Computed values

Within r²SCAN, OsTiSrO₆ (C2) is found to have a m*_DOS (electrons) of 7.7 m_e, an effective density of states at the conduction band edge at 300 K of 5.4e+20 per cm³, an energy separation to the next conduction band of the same spin of 0.36 eV, a mh* of 23 m_e, a valence band DOS mass of 17 m_e and a Nv at 300 K of 1.8e+21 per cm³.

Electrons in BiB3O6 (Pca21) was studied in r²SCAN + SOC, where its thermopower at 300 K for a doping level of 1e+18 cm⁻³ equals -608 μV/K, its thermopower at 300 K for a doping level of 1e+19 cm⁻³ equals -409 μV/K, its thermopower at 300 K for a doping level of 1e+20 cm⁻³ equals -212 μV/K and its thermopower at 300 K for a doping level of 1e+21 cm⁻³ equals -54 μV/K.

CsBi(SeO4)2 (R-3) was studied in r²SCAN, where its vibrational Helmholtz free energy at 298 K equals 14 meV per atom.

Within r²SCAN, the 193Ir Mössbauer spectrum of AgIrMg₄ (C2/m) is found to have an Ir quadrupole splitting of 1.83 mm/s, an EFG Vzz (Ir) of 11.0 ×10²¹ V/m² and a η of the EFG at Ir of 0.69.

Within HSE06 + SOC, the interface of InAlN (31.25% In) with AlGaN (37.5% Al), coherently strained to (0001)-oriented ZnO (remark: the electron barrier from the first layer into the second missed its lab check) is found to have a computed energy gap of In₀.₃₁₂₅Al₀.₆₈₇₅N of 3.193 eV.

Within r²SCAN, Nb₂GdO₆ (P1̄) is found to have a Nv at 300 K of 1.6e+20 per cm³ and an E(VB) − E(VB−1) in the spin channel of the valence-band maximum of 0.13 eV.

Zn₃AuCa₂ (Fmmm) was studied in r²SCAN, where its EFG Vzz (Au) equals 26.4 ×10²¹ V/m², its η of the EFG at Au equals 0.01, its magnitude of the Au quadrupole coupling constant equals 349 MHz and its Au NQR frequency ν_NQR (highest line) equals 174 MHz.

Ga₁₂Pt₆Sr (R3̄m) was studied in r²SCAN, where its EFG Vzz (Pt) equals -4.53 ×10²¹ V/m² and its η of the EFG at Pt equals 0.25.

Within r²SCAN, InZnSr₄ (P4/mmm) is found to have an ωp of 3.21 eV, an rms electron group velocity at EF of 5.64 ×10⁵ m/s, an electrical resistivity times electron MFP of 29.2 ×10⁻¹⁶ Ω m², a minimum plasma frequency of 2.45 eV, a Drude plasma energy (maximum over directions) of 3.53 eV and a product of bulk resistivity and mean free path (ρ0λ) along the optimal axis of 22.9 ×10⁻¹⁶ Ω m².

InAuNb₄ (Cmmm) was studied in r²SCAN, where its EFG Vzz (Au) equals 25.1 ×10²¹ V/m², its η of the EFG at Au equals 0.82, its magnitude of the Au quadrupole coupling constant equals 333 MHz and its Au NQR frequency ν_NQR (highest line) equals 184 MHz.

Within r²SCAN+U, PuMn₂Sr₃O₉ (C2/m) is found to have a computed band-gap energy (incl. SOC) of 0.72 eV.

Hf4Co3Ir (R-3m) was studied in r²SCAN + SOC, where its magnetocrystalline anisotropy coefficient equals 0.19 MJ/m³, its magnetic anisotropy energy (MAE) equals 0.051 meV per magnetic atom, its μ₀H_K equals 1.4 T and its magnetic hardness parameter κ equals 1.46.

Holes in GaYBa₂S₅ (P1̄) was studied in r²SCAN + SOC, where its thermopower at 300 K for a doping level of 1e+21 cm⁻³ equals 53 μV/K.

Within HSE06 + SOC, Ca₄GeSi (R3̄m) is found to have a ratio of a-axis electrical conductivity to relaxation time at 600 K without doping of 0.0022 ×10¹⁸ per Ω m s, a ratio of a-axis electrical conductivity to relaxation time at 900 K without doping of 0.089 ×10¹⁸ per Ω m s, an intrinsic electrical conductivity in the c direction divided by the relaxation time at 600 K of 0.0022 ×10¹⁸ per Ω m s and an intrinsic electrical conductivity in the c direction divided by the relaxation time at 900 K of 0.088 ×10¹⁸ per Ω m s.

FeYF₆ (Fm3̄m) was studied in r²SCAN + SOC, where its orbital magnetic moment of iron with spins along [1 1 1̄] equals 0.010 μ_B and its orbital magnetic moment of iron with spins along [1 1̄ 0] equals 0.010 μ_B.

Ga₂ZnFeBa (P4/mmm) was studied in r²SCAN, where its slowest magnon speed equals 180 km/s.